Relaxed structures from a DFT study of an adlayer of EtCp on Al-terminated Ni2Al3(10-11)

They can include metastable forms and reference structures, such as a clean host or a free molecule. Learned potentials proposed many of the starting structures, and made any amorphous part.

A slab (Al96C14H18Ni48), relaxed in rev-vdW-DF2 with the first 80 atoms held:
176
Lattice="14.4624 0 0 -5.5086 13.3723 0 0 0 30" pbc="T T F"
Al 3.022 0.398 6
Al 11.372 2.069 6
Al 5.26 3.741 6
Al -0.852 5.412 6
Al 7.498 7.084 6
Al 1.386 8.755 6
Al 9.737 10.427 6
Al 3.625 12.099 6
Al 5.679 1.039 6.107
Al 8.526 1.554 6.054
Al -0.432 2.711 6.107
Al 2.414 3.226 6.054
Al 7.918 4.382 6.107
Al 10.764 4.897 6.054
Al 1.806 6.054 6.107
Al 4.652 6.569 6.054
Al 10.156 7.725 6.107
Al -1.46 8.24 6.054
Al 4.044 9.397 6.107
Al 6.891 9.912 6.054
Al -2.068 11.068 6.107
Al 0.779 11.583 6.054
Al 6.283 12.74 6.107
Al -5.333 13.255 6.054
Ni 1.365 1.507 7.418
Ni 9.716 3.178 7.418
Ni 3.604 4.85 7.418
Ni -2.508 6.521 7.418
Ni 5.842 8.193 7.418
Ni -0.27 9.864 7.418
Ni 8.081 11.536 7.418
Ni 1.969 13.207 7.418
Ni 10.133 0.478 7.528
Ni 4.022 2.149 7.528
Ni 12.372 3.821 7.528
Ni 6.26 5.492 7.528
Ni 0.148 7.164 7.528
Ni 8.498 8.835 7.528
Ni 2.386 10.507 7.528
Ni -3.725 12.178 7.528
Al 5.819 0.945 8.839
Al -0.292 2.617 8.839
Al 8.058 4.288 8.839
Al 1.946 5.96 8.839
Al 10.296 7.631 8.839
Al 4.184 9.303 8.839
Al -1.928 10.974 8.839
Al 6.423 12.646 8.839
Al 2.973 0.43 8.892
Al 8.477 1.587 8.946
Al 11.324 2.102 8.892
Al 2.365 3.258 8.946
Al 5.212 3.773 8.892
Al 10.716 4.929 8.946
Al -0.9 5.445 8.892
Al 4.604 6.601 8.946
Al 7.45 7.116 8.892
Al -1.508 8.273 8.946
Al 1.338 8.788 8.892
Al 6.843 9.944 8.946
Al 9.689 10.459 8.892
Al 0.73 11.616 8.946
Al 3.577 12.131 8.892
Al -5.381 13.287 8.946
Ni 10.275 0.383 10.257
Ni 4.163 2.054 10.257
Ni 12.514 3.726 10.257
Ni 6.402 5.397 10.257
Ni 0.29 7.069 10.257
Ni 8.64 8.74 10.257
Ni 2.529 10.412 10.257
Ni -3.583 12.083 10.257
Ni 12.932 1.025 10.366
Ni 6.82 2.696 10.366
Ni 0.708 4.368 10.366
Ni 9.058 6.04 10.366
Ni 2.946 7.711 10.366
Ni -3.166 9.383 10.366
Ni 5.185 11.054 10.366
Ni -0.927 12.726 10.366
Al 8.603 1.51 11.635
Al 4.714 6.509 11.642
Al -1.402 8.179 11.649
Al 0.866 11.538 11.646
Al -5.245 13.226 11.639
Al 5.787 0.979 11.745
Al 11.264 2.11 11.743
Al 2.505 3.154 11.694
Al 5.166 3.801 11.738
Al 10.856 4.834 11.709
Al -0.949 5.491 11.742
Al 4.145 9.323 11.726
Al 6.968 9.863 11.654
Al -1.956 10.986 11.716
Al 6.408 12.67 11.708
Al 2.938 0.442 11.76
Al -0.354 2.659 11.777
Al 8 4.32 11.758
Al 1.888 5.995 11.758
Al 7.389 7.151 11.759
Al 10.232 7.675 11.768
Al 1.29 8.825 11.762
Al 9.65 10.511 11.769
Al 3.55 12.16 11.788
Ni 0.861 4.262 13.145
Ni 9.178 5.944 13.145
Ni 13.143 0.922 13.228
Ni 1.329 1.567 13.232
Ni 7.032 2.568 13.224
Ni 9.652 3.257 13.22
Ni 3.511 4.875 13.205
Ni -2.622 6.556 13.23
Ni 3.104 7.574 13.228
Ni -3.004 9.261 13.244
Ni 5.358 10.953 13.212
Ni -0.735 12.605 13.194
Ni 5.736 8.257 13.255
Ni -0.374 9.919 13.26
Ni 7.981 11.617 13.258
Ni 1.907 13.257 13.293
Al 3.099 0.48 14.441
Al 8.935 1.363 14.369
Al 11.531 2.298 14.38
Al 5.263 3.712 14.394
Al -0.939 5.289 14.43
Al 4.914 6.347 14.374
Al -1.198 7.995 14.389
Al 1.353 8.674 14.446
Al 7.145 9.733 14.42
Al 1.047 11.372 14.418
Al 6.166 12.89 14.434
Al -4.992 13.058 14.382
Al 5.673 1.073 14.519
Al 7.48 7.062 14.497
Al 3.968 9.419 14.482
Al 9.7 10.371 14.46
Al -2.179 11.152 14.456
Al 3.637 12.066 14.508
Al 7.979 4.339 14.641
Al 1.832 5.965 14.646
Al 10.188 7.663 14.645
Al -0.272 2.654 14.69
Al 2.564 3.157 14.672
Al 10.829 4.863 14.709
C 1.817 3.667 16.503
C 9.995 5.392 16.504
C 9.783 6.94 16.537
C 0.33 3.223 16.587
C 8.567 4.79 16.607
C 1.774 5.209 16.605
C 8.336 7.109 16.878
C -0.409 4.453 16.996
H 5.771 4.977 16.997
C 7.695 5.896 17.04
H -1.91 7.158 17.034
C 0.427 5.542 17.104
H 5.317 7.494 17.052
H 0.572 7.665 17.07
H 8.476 3.872 17.209
H 2.603 5.672 17.165
H 7.912 8.065 17.191
H 0.155 2.371 17.267
H 2.417 3.225 17.319
H -1.454 4.443 17.314
H 10.425 7.459 17.267
H 10.619 5.065 17.356
C 6.349 5.662 17.65
C 0.132 6.875 17.712
C 5.525 6.907 17.963
C -1.336 7.184 17.974
H 4.559 6.632 18.412
H -1.458 8.182 18.419
H 6.522 5.082 18.578
H -1.794 6.449 18.654
H 0.707 6.93 18.657
H 6.047 7.571 18.669

A slab (Al96C14H18Ni48), relaxed in rev-vdW-DF2 with the first 80 atoms held:
176
Lattice="14.4624 0 0 -5.5086 13.3723 0 0 0 30" pbc="T T F"
Al 3.022 0.398 6
Al 11.372 2.069 6
Al 5.26 3.741 6
Al -0.852 5.412 6
Al 7.498 7.084 6
Al 1.386 8.755 6
Al 9.737 10.427 6
Al 3.625 12.099 6
Al 5.679 1.039 6.107
Al 8.526 1.554 6.054
Al -0.432 2.711 6.107
Al 2.414 3.226 6.054
Al 7.918 4.382 6.107
Al 10.764 4.897 6.054
Al 1.806 6.054 6.107
Al 4.652 6.569 6.054
Al 10.156 7.725 6.107
Al -1.46 8.24 6.054
Al 4.044 9.397 6.107
Al 6.891 9.912 6.054
Al -2.068 11.068 6.107
Al 0.779 11.583 6.054
Al 6.283 12.74 6.107
Al -5.333 13.255 6.054
Ni 1.365 1.507 7.418
Ni 9.716 3.178 7.418
Ni 3.604 4.85 7.418
Ni -2.508 6.521 7.418
Ni 5.842 8.193 7.418
Ni -0.27 9.864 7.418
Ni 8.081 11.536 7.418
Ni 1.969 13.207 7.418
Ni 10.133 0.478 7.528
Ni 4.022 2.149 7.528
Ni 12.372 3.821 7.528
Ni 6.26 5.492 7.528
Ni 0.148 7.164 7.528
Ni 8.498 8.835 7.528
Ni 2.386 10.507 7.528
Ni -3.725 12.178 7.528
Al 5.819 0.945 8.839
Al -0.292 2.617 8.839
Al 8.058 4.288 8.839
Al 1.946 5.96 8.839
Al 10.296 7.631 8.839
Al 4.184 9.303 8.839
Al -1.928 10.974 8.839
Al 6.423 12.646 8.839
Al 2.973 0.43 8.892
Al 8.477 1.587 8.946
Al 11.324 2.102 8.892
Al 2.365 3.258 8.946
Al 5.212 3.773 8.892
Al 10.716 4.929 8.946
Al -0.9 5.445 8.892
Al 4.604 6.601 8.946
Al 7.45 7.116 8.892
Al -1.508 8.273 8.946
Al 1.338 8.788 8.892
Al 6.843 9.944 8.946
Al 9.689 10.459 8.892
Al 0.73 11.616 8.946
Al 3.577 12.131 8.892
Al -5.381 13.287 8.946
Ni 10.275 0.383 10.257
Ni 4.163 2.054 10.257
Ni 12.514 3.726 10.257
Ni 6.402 5.397 10.257
Ni 0.29 7.069 10.257
Ni 8.64 8.74 10.257
Ni 2.529 10.412 10.257
Ni -3.583 12.083 10.257
Ni 12.932 1.025 10.366
Ni 6.82 2.696 10.366
Ni 0.708 4.368 10.366
Ni 9.058 6.04 10.366
Ni 2.946 7.711 10.366
Ni -3.166 9.383 10.366
Ni 5.185 11.054 10.366
Ni -0.927 12.726 10.366
Al 8.59 1.486 11.636
Al 10.854 4.856 11.642
Al 4.728 6.525 11.643
Al -1.396 8.172 11.636
Al 0.868 11.542 11.642
Al -5.257 13.211 11.643
Al 5.773 0.974 11.739
Al 2.511 3.157 11.703
Al 8.033 4.303 11.681
Al 1.923 5.987 11.739
Al 10.25 7.66 11.739
Al 6.987 9.843 11.703
Al -1.952 10.99 11.681
Al 6.4 12.673 11.739
Al 2.925 0.443 11.752
Al 11.268 2.131 11.756
Al -0.351 2.65 11.779
Al 5.174 3.816 11.756
Al -0.93 5.467 11.81
Al 7.402 7.13 11.752
Al 1.282 8.817 11.756
Al 4.126 9.336 11.779
Al 9.651 10.502 11.755
Al 3.547 12.153 11.81
Ni 13.129 0.896 13.243
Ni 1.312 1.564 13.239
Ni 6.991 2.581 13.176
Ni 9.593 3.254 13.208
Ni 0.862 4.274 13.15
Ni 9.229 5.917 13.179
Ni 3.143 7.582 13.243
Ni 5.789 8.25 13.239
Ni -2.994 9.267 13.176
Ni -0.392 9.94 13.209
Ni 5.34 10.96 13.15
Ni -0.756 12.603 13.179
Ni 3.513 4.877 13.284
Ni -2.587 6.569 13.273
Ni 7.991 11.564 13.284
Ni 1.89 13.256 13.273
Al 3.101 0.497 14.427
Al 8.819 1.382 14.391
Al 11.392 2.086 14.428
Al 5.189 3.616 14.429
Al 7.766 4.476 14.412
Al 11.003 4.702 14.412
Al 5.006 6.337 14.367
Al 7.578 7.183 14.427
Al -1.166 8.068 14.391
Al 1.406 8.772 14.428
Al 9.666 10.303 14.429
Al -2.22 11.162 14.412
Al 1.018 11.388 14.412
Al -4.979 13.023 14.366
Al 5.702 1.02 14.528
Al 10.179 7.706 14.527
Al -0.855 5.383 14.584
Al 1.8 6.057 14.563
Al 3.623 12.069 14.584
Al 6.278 12.743 14.563
Al -0.361 2.639 14.659
Al 2.473 3.163 14.675
Al 4.116 9.325 14.66
Al 6.95 9.849 14.675
C 0.165 3.39 16.493
C -0.213 4.912 16.489
C 4.643 10.077 16.492
C 4.266 11.6 16.488
C 1.71 3.379 16.628
C 6.189 10.065 16.628
C 1.076 5.625 16.801
C 5.556 12.311 16.8
H 13.732 0.377 16.885
H 3.741 7.066 16.887
H 4.237 4.549 16.986
C 2.111 4.722 17.022
H 8.716 11.232 16.986
C 6.591 11.407 17.022
H 2.156 2.557 17.207
H -1.005 5.165 17.214
H 1.103 6.658 17.154
H 6.634 9.242 17.207
H 3.475 11.854 17.215
H 5.584 13.344 17.154
H -0.314 2.866 17.338
H 4.164 9.553 17.338
C 3.454 5.023 17.611
C 7.934 11.707 17.611
C 3.782 6.497 17.832
C 8.264 13.181 17.83
H 4.793 6.614 18.246
H -5.186 13.297 18.243
H 13.065 0.284 18.526
H 3.073 6.971 18.528
H 3.503 4.478 18.573
H 7.983 11.163 18.573

A slab (Al96C14H18Ni48), relaxed in rev-vdW-DF2 with the first 80 atoms held:
176
Lattice="14.4624 0 0 -5.5086 13.3723 0 0 0 30" pbc="T T F"
Al 3.022 0.398 6
Al 11.372 2.069 6
Al 5.26 3.741 6
Al -0.852 5.412 6
Al 7.498 7.084 6
Al 1.386 8.755 6
Al 9.737 10.427 6
Al 3.625 12.099 6
Al 5.679 1.039 6.107
Al 8.526 1.554 6.054
Al -0.432 2.711 6.107
Al 2.414 3.226 6.054
Al 7.918 4.382 6.107
Al 10.764 4.897 6.054
Al 1.806 6.054 6.107
Al 4.652 6.569 6.054
Al 10.156 7.725 6.107
Al -1.46 8.24 6.054
Al 4.044 9.397 6.107
Al 6.891 9.912 6.054
Al -2.068 11.068 6.107
Al 0.779 11.583 6.054
Al 6.283 12.74 6.107
Al -5.333 13.255 6.054
Ni 1.365 1.507 7.418
Ni 9.716 3.178 7.418
Ni 3.604 4.85 7.418
Ni -2.508 6.521 7.418
Ni 5.842 8.193 7.418
Ni -0.27 9.864 7.418
Ni 8.081 11.536 7.418
Ni 1.969 13.207 7.418
Ni 10.133 0.478 7.528
Ni 4.022 2.149 7.528
Ni 12.372 3.821 7.528
Ni 6.26 5.492 7.528
Ni 0.148 7.164 7.528
Ni 8.498 8.835 7.528
Ni 2.386 10.507 7.528
Ni -3.725 12.178 7.528
Al 5.819 0.945 8.839
Al -0.292 2.617 8.839
Al 8.058 4.288 8.839
Al 1.946 5.96 8.839
Al 10.296 7.631 8.839
Al 4.184 9.303 8.839
Al -1.928 10.974 8.839
Al 6.423 12.646 8.839
Al 2.973 0.43 8.892
Al 8.477 1.587 8.946
Al 11.324 2.102 8.892
Al 2.365 3.258 8.946
Al 5.212 3.773 8.892
Al 10.716 4.929 8.946
Al -0.9 5.445 8.892
Al 4.604 6.601 8.946
Al 7.45 7.116 8.892
Al -1.508 8.273 8.946
Al 1.338 8.788 8.892
Al 6.843 9.944 8.946
Al 9.689 10.459 8.892
Al 0.73 11.616 8.946
Al 3.577 12.131 8.892
Al -5.381 13.287 8.946
Ni 10.275 0.383 10.257
Ni 4.163 2.054 10.257
Ni 12.514 3.726 10.257
Ni 6.402 5.397 10.257
Ni 0.29 7.069 10.257
Ni 8.64 8.74 10.257
Ni 2.529 10.412 10.257
Ni -3.583 12.083 10.257
Ni 12.932 1.025 10.366
Ni 6.82 2.696 10.366
Ni 0.708 4.368 10.366
Ni 9.058 6.04 10.366
Ni 2.946 7.711 10.366
Ni -3.166 9.383 10.366
Ni 5.185 11.054 10.366
Ni -0.927 12.726 10.366
Al 2.504 3.201 11.647
Al 10.83 4.829 11.631
Al 6.964 9.865 11.631
Al 0.846 11.533 11.643
Al -5.26 13.191 11.643
Al 5.779 0.973 11.734
Al 8.628 1.501 11.671
Al -0.313 2.638 11.705
Al 4.735 6.494 11.681
Al 7.41 7.172 11.73
Al 10.269 7.639 11.704
Al -1.376 8.192 11.658
Al 4.143 9.335 11.739
Al -1.964 11.005 11.733
Al 3.525 12.168 11.73
Al 6.375 12.668 11.744
Al 2.917 0.463 11.754
Al 11.301 2.127 11.76
Al 5.178 3.785 11.811
Al 8.002 4.328 11.769
Al -0.96 5.463 11.764
Al 1.888 5.996 11.771
Al 1.302 8.817 11.814
Al 9.651 10.475 11.784
Ni 6.992 2.588 13.134
Ni 3.096 7.622 13.138
Ni 13.106 0.898 13.19
Ni 1.254 1.576 13.244
Ni 9.66 3.191 13.228
Ni 0.885 4.256 13.234
Ni 3.544 4.915 13.24
Ni 9.251 5.886 13.216
Ni -2.619 6.585 13.244
Ni 5.743 8.237 13.231
Ni -3.017 9.268 13.197
Ni 5.384 10.912 13.216
Ni -0.746 12.629 13.218
Ni 1.897 13.293 13.232
Ni -0.371 9.927 13.266
Ni 8.012 11.576 13.28
Al 3.042 0.43 14.434
Al 11.324 1.96 14.448
Al -0.568 2.804 14.443
Al 2.729 3.05 14.392
Al 11.11 4.656 14.372
Al -0.782 5.513 14.447
Al 7.363 6.858 14.357
Al 9.982 7.779 14.435
Al -1.256 8.096 14.443
Al 7.23 9.62 14.364
Al 1.084 11.406 14.379
Al 3.651 12.12 14.38
Al -5.069 13.098 14.423
Al 9.781 10.442 14.504
Al -2.093 11.113 14.504
Al 6.259 12.724 14.523
Al 5.697 1.077 14.568
Al 8.647 1.455 14.601
Al 5.341 3.861 14.579
Al 1.916 6.003 14.645
Al 4.735 6.514 14.6
Al 1.355 8.731 14.595
Al 4.042 9.39 14.583
Al 8.056 4.274 14.65
C 6.026 3.268 16.44
C 7.572 3.559 16.504
C 2.358 6.75 16.509
C 2.104 8.296 16.452
C 5.923 1.726 16.572
C 3.513 8.933 16.581
C 8.202 2.212 16.774
C 3.833 6.622 16.793
H 6.357 8.751 16.843
H 1.626 12.488 16.816
C 7.223 1.241 16.987
C 4.419 7.87 16.987
H 5.061 1.322 17.12
H 9.216 2.117 17.172
H 4.282 5.694 17.158
H 6.768 6.262 17.176
H 3.589 9.867 17.155
H 5.497 3.763 17.276
H 7.84 4.279 17.296
H 1.755 6.241 17.28
H 1.438 8.628 17.268
H 4.068 12.991 17.3
C 5.767 8.154 17.572
C 1.915 13.251 17.573
C 6.577 6.944 18.02
C 3.312 12.94 18.101
H 7.552 7.256 18.421
H 5.604 8.843 18.422
H 1.166 13.135 18.378
H 3.344 11.927 18.528
H 6.051 6.374 18.8
H 9.116 0.276 18.889

A slab (Al96C21H27Ni48), relaxed in rev-vdW-DF2 with the first 80 atoms held:
192
Lattice="14.4624 0 0 -5.5086 13.3723 0 0 0 30" pbc="T T F"
Al 3.022 0.398 6
Al 11.372 2.069 6
Al 5.26 3.741 6
Al -0.852 5.412 6
Al 7.498 7.084 6
Al 1.386 8.755 6
Al 9.737 10.427 6
Al 3.625 12.099 6
Al 5.679 1.039 6.107
Al 8.526 1.554 6.054
Al -0.432 2.711 6.107
Al 2.414 3.226 6.054
Al 7.918 4.382 6.107
Al 10.764 4.897 6.054
Al 1.806 6.054 6.107
Al 4.652 6.569 6.054
Al 10.156 7.725 6.107
Al -1.46 8.24 6.054
Al 4.044 9.397 6.107
Al 6.891 9.912 6.054
Al -2.068 11.068 6.107
Al 0.779 11.583 6.054
Al 6.283 12.74 6.107
Al -5.333 13.255 6.054
Ni 1.365 1.507 7.418
Ni 9.716 3.178 7.418
Ni 3.604 4.85 7.418
Ni -2.508 6.521 7.418
Ni 5.842 8.193 7.418
Ni -0.27 9.864 7.418
Ni 8.081 11.536 7.418
Ni 1.969 13.207 7.418
Ni 10.133 0.478 7.528
Ni 4.022 2.149 7.528
Ni 12.372 3.821 7.528
Ni 6.26 5.492 7.528
Ni 0.148 7.164 7.528
Ni 8.498 8.835 7.528
Ni 2.386 10.507 7.528
Ni -3.725 12.178 7.528
Al 5.819 0.945 8.839
Al -0.292 2.617 8.839
Al 8.058 4.288 8.839
Al 1.946 5.96 8.839
Al 10.296 7.631 8.839
Al 4.184 9.303 8.839
Al -1.928 10.974 8.839
Al 6.423 12.646 8.839
Al 2.973 0.43 8.892
Al 8.477 1.587 8.946
Al 11.324 2.102 8.892
Al 2.365 3.258 8.946
Al 5.212 3.773 8.892
Al 10.716 4.929 8.946
Al -0.9 5.445 8.892
Al 4.604 6.601 8.946
Al 7.45 7.116 8.892
Al -1.508 8.273 8.946
Al 1.338 8.788 8.892
Al 6.843 9.944 8.946
Al 9.689 10.459 8.892
Al 0.73 11.616 8.946
Al 3.577 12.131 8.892
Al -5.381 13.287 8.946
Ni 10.275 0.383 10.257
Ni 4.163 2.054 10.257
Ni 12.514 3.726 10.257
Ni 6.402 5.397 10.257
Ni 0.29 7.069 10.257
Ni 8.64 8.74 10.257
Ni 2.529 10.412 10.257
Ni -3.583 12.083 10.257
Ni 12.932 1.025 10.366
Ni 6.82 2.696 10.366
Ni 0.708 4.368 10.366
Ni 9.058 6.04 10.366
Ni 2.946 7.711 10.366
Ni -3.166 9.383 10.366
Ni 5.185 11.054 10.366
Ni -0.927 12.726 10.366
Al 8.579 1.476 11.634
Al 10.853 4.857 11.648
Al 4.73 6.535 11.629
Al -1.4 8.186 11.631
Al -5.255 13.228 11.637
Al 2.501 3.152 11.7
Al 5.173 3.837 11.737
Al 8.032 4.298 11.687
Al 1.921 5.99 11.726
Al 10.251 7.668 11.746
Al 1.27 8.815 11.724
Al 6.98 9.833 11.693
Al 9.634 10.502 11.736
Al -1.974 11.005 11.726
Al 0.884 11.538 11.673
Al 6.397 12.671 11.723
Al 2.931 0.443 11.801
Al 5.761 0.987 11.772
Al 11.259 2.132 11.751
Al -0.357 2.654 11.779
Al -0.935 5.475 11.806
Al 7.409 7.124 11.759
Al 4.118 9.337 11.781
Al 3.554 12.157 11.802
Ni 0.852 4.287 13.138
Ni 5.339 10.947 13.137
Ni -0.771 12.619 13.126
Ni 13.107 0.899 13.232
Ni 1.297 1.574 13.23
Ni 6.998 2.567 13.203
Ni 9.591 3.257 13.212
Ni 3.497 4.903 13.243
Ni 9.223 5.921 13.184
Ni 3.158 7.577 13.225
Ni 5.799 8.241 13.232
Ni -2.976 9.273 13.198
Ni -0.364 9.953 13.204
Ni 7.965 11.572 13.246
Ni 1.899 13.229 13.235
Ni -2.591 6.575 13.271
Al 5.033 6.291 14.334
Al -1.1 8.055 14.35
Al -5.001 13.035 14.341
Al 8.84 1.336 14.363
Al 11.393 2.108 14.419
Al 5.109 3.523 14.365
Al 7.718 4.479 14.406
Al 10.984 4.72 14.421
Al 7.582 7.183 14.438
Al 1.48 8.881 14.353
Al 9.7 10.375 14.387
Al 1.775 6.094 14.541
Al 10.178 7.741 14.529
Al 6.234 12.748 14.535
Al 3.089 0.523 14.551
Al 5.81 0.937 14.648
Al 2.466 3.183 14.642
Al -0.869 5.374 14.578
Al 6.984 9.85 14.65
Al -2.09 11.111 14.555
Al 0.875 11.491 14.581
Al 3.56 11.985 14.564
Al -0.346 2.63 14.659
Al 4.16 9.29 14.667
C -1.777 13.319 16.423
C 5.263 0.268 16.511
C 0.161 3.408 16.495
C -0.197 4.933 16.474
C 4.691 10.055 16.493
C 4.285 11.572 16.464
C -1.862 11.774 16.548
C 1.697 3.384 16.631
C 6.233 10.071 16.624
C 1.114 5.643 16.736
C 5.578 12.312 16.734
H 13.713 0.421 16.835
H -0.63 9.186 16.808
C 0.402 12.317 16.806
H 4.254 4.539 16.912
H 3.738 7.061 16.866
H 8.745 11.286 16.928
C 2.13 4.712 16.989
C -0.546 11.314 16.972
C 6.619 11.418 16.987
H 1.152 6.665 17.121
H -2.709 11.368 17.121
H 5.589 13.343 17.097
H 3.17 0.44 17.239
H 2.16 2.543 17.165
H -0.966 5.208 17.216
H 6.706 9.257 17.192
H 1.817 9.682 17.217
H 3.529 11.82 17.231
H 1.428 12.233 17.173
H 5.51 1.023 17.277
H -0.328 2.889 17.338
H 4.227 9.532 17.349
C 3.483 5.002 17.561
C -0.323 9.953 17.553
C 7.962 11.745 17.565
C 3.816 6.472 17.797
C 8.268 13.225 17.779
C 1.089 9.652 18.044
H 4.842 6.585 18.175
H -5.178 13.36 18.178
H -1.048 9.839 18.38
H 13.071 0.316 18.485
H 3.551 4.442 18.513
H 3.133 6.93 18.529
H 1.135 8.65 18.496
H 8.031 11.202 18.526
H 1.413 10.379 18.804

A slab (Al96C21H27Ni48), relaxed in rev-vdW-DF2 with the first 80 atoms held:
192
Lattice="14.4624 0 0 -5.5086 13.3723 0 0 0 30" pbc="T T F"
Al 3.022 0.398 6
Al 11.372 2.069 6
Al 5.26 3.741 6
Al -0.852 5.412 6
Al 7.498 7.084 6
Al 1.386 8.755 6
Al 9.737 10.427 6
Al 3.625 12.099 6
Al 5.679 1.039 6.107
Al 8.526 1.554 6.054
Al -0.432 2.711 6.107
Al 2.414 3.226 6.054
Al 7.918 4.382 6.107
Al 10.764 4.897 6.054
Al 1.806 6.054 6.107
Al 4.652 6.569 6.054
Al 10.156 7.725 6.107
Al -1.46 8.24 6.054
Al 4.044 9.397 6.107
Al 6.891 9.912 6.054
Al -2.068 11.068 6.107
Al 0.779 11.583 6.054
Al 6.283 12.74 6.107
Al -5.333 13.255 6.054
Ni 1.365 1.507 7.418
Ni 9.716 3.178 7.418
Ni 3.604 4.85 7.418
Ni -2.508 6.521 7.418
Ni 5.842 8.193 7.418
Ni -0.27 9.864 7.418
Ni 8.081 11.536 7.418
Ni 1.969 13.207 7.418
Ni 10.133 0.478 7.528
Ni 4.022 2.149 7.528
Ni 12.372 3.821 7.528
Ni 6.26 5.492 7.528
Ni 0.148 7.164 7.528
Ni 8.498 8.835 7.528
Ni 2.386 10.507 7.528
Ni -3.725 12.178 7.528
Al 5.819 0.945 8.839
Al -0.292 2.617 8.839
Al 8.058 4.288 8.839
Al 1.946 5.96 8.839
Al 10.296 7.631 8.839
Al 4.184 9.303 8.839
Al -1.928 10.974 8.839
Al 6.423 12.646 8.839
Al 2.973 0.43 8.892
Al 8.477 1.587 8.946
Al 11.324 2.102 8.892
Al 2.365 3.258 8.946
Al 5.212 3.773 8.892
Al 10.716 4.929 8.946
Al -0.9 5.445 8.892
Al 4.604 6.601 8.946
Al 7.45 7.116 8.892
Al -1.508 8.273 8.946
Al 1.338 8.788 8.892
Al 6.843 9.944 8.946
Al 9.689 10.459 8.892
Al 0.73 11.616 8.946
Al 3.577 12.131 8.892
Al -5.381 13.287 8.946
Ni 10.275 0.383 10.257
Ni 4.163 2.054 10.257
Ni 12.514 3.726 10.257
Ni 6.402 5.397 10.257
Ni 0.29 7.069 10.257
Ni 8.64 8.74 10.257
Ni 2.529 10.412 10.257
Ni -3.583 12.083 10.257
Ni 12.932 1.025 10.366
Ni 6.82 2.696 10.366
Ni 0.708 4.368 10.366
Ni 9.058 6.04 10.366
Ni 2.946 7.711 10.366
Ni -3.166 9.383 10.366
Ni 5.185 11.054 10.366
Ni -0.927 12.726 10.366
Al 8.582 1.498 11.629
Al 4.732 6.541 11.637
Al -1.406 8.162 11.633
Al 0.867 11.543 11.649
Al -5.255 13.219 11.63
Al 5.771 0.984 11.745
Al 11.249 2.133 11.712
Al 2.504 3.149 11.691
Al 5.157 3.816 11.736
Al 8.011 4.32 11.723
Al 10.87 4.857 11.673
Al 1.921 5.985 11.725
Al 1.274 8.819 11.749
Al 6.975 9.84 11.685
Al 9.649 10.521 11.732
Al -1.955 10.983 11.687
Al 6.387 12.684 11.742
Al 2.93 0.438 11.757
Al -0.36 2.65 11.783
Al -0.921 5.471 11.802
Al 7.411 7.131 11.806
Al 10.238 7.675 11.774
Al 4.123 9.337 11.774
Al 3.542 12.159 11.811
Ni 0.863 4.259 13.137
Ni 9.213 5.936 13.129
Ni 5.331 10.97 13.136
Ni 13.142 0.886 13.226
Ni 1.322 1.555 13.228
Ni 7.009 2.586 13.197
Ni 9.619 3.272 13.198
Ni 3.489 4.886 13.246
Ni -2.576 6.542 13.234
Ni 3.129 7.587 13.237
Ni 5.778 8.26 13.238
Ni -2.983 9.249 13.209
Ni -0.393 9.941 13.212
Ni 7.981 11.587 13.233
Ni -0.767 12.608 13.178
Ni 1.88 13.264 13.265
Al 8.888 1.371 14.344
Al 11.466 2.203 14.335
Al 4.992 6.341 14.341
Al -4.962 12.986 14.345
Al 3.102 0.495 14.435
Al 5.221 3.682 14.386
Al -1.136 8.015 14.362
Al 1.414 8.799 14.417
Al 9.599 10.217 14.36
Al -2.257 11.162 14.409
Al 0.991 11.412 14.423
Al 5.699 1.052 14.529
Al 1.756 6.062 14.535
Al 2.506 3.163 14.646
Al 7.89 4.426 14.551
Al 10.861 4.804 14.58
Al -0.917 5.29 14.563
Al 7.571 7.211 14.571
Al 4.135 9.338 14.64
Al 6.966 9.867 14.598
Al 3.595 12.071 14.587
Al 6.272 12.773 14.574
Al -0.317 2.591 14.671
Al 10.296 7.618 14.655
C 8.225 6.615 16.436
C 4.325 11.645 16.446
C 0.216 3.361 16.493
C -0.19 4.879 16.463
C 9.764 6.917 16.511
C 4.581 10.099 16.507
C 1.757 3.378 16.622
C 8.125 5.07 16.553
C 5.731 12.287 16.569
C 1.103 5.619 16.731
H 9.325 2.465 16.786
C 10.399 5.578 16.777
H 3.743 7.088 16.815
C 6.056 9.977 16.791
H 8.58 12.103 16.816
H 4.27 4.58 16.931
C 9.435 4.591 16.962
C 2.144 4.724 16.985
C 6.64 11.228 16.976
H 7.273 4.665 17.118
H 1.114 6.649 17.097
H 5.803 13.22 17.147
H 2.232 2.563 17.187
H 11.783 2.948 17.172
H -0.944 5.128 17.231
H 11.422 5.482 17.152
H 6.509 9.051 17.155
H 8.988 9.62 17.177
H -0.248 2.837 17.348
H 7.682 7.105 17.267
H 10.028 7.641 17.3
H 3.98 9.594 17.282
H 3.657 11.977 17.26
C 9.648 3.224 17.533
C 3.488 5.049 17.562
C 7.99 11.518 17.555
C 3.802 6.529 17.765
C 11.062 2.903 18.006
C 8.799 10.311 18.015
H 4.818 6.66 18.164
H 11.106 1.89 18.432
H 8.93 3.111 18.366
H 9.774 10.625 18.413
H 7.831 12.218 18.396
H 3.552 4.514 18.528
H 3.098 7.002 18.465
H 11.398 3.611 18.778
H 8.271 9.749 18.8
